According to PBE0-D3(BJ), gaseous Ba(acnac)2 (acnac: 4-methylamino-3-penten-2-onato) has a d(Ba-N), centre to ligand of 2.631 Å, a d(Ba-O), centre to ligand of 2.502 Å, an intrinsic atomic orbital charge on the central Ba of 1.86 e and a Bader charge of the central Ba atom of 1.64 e.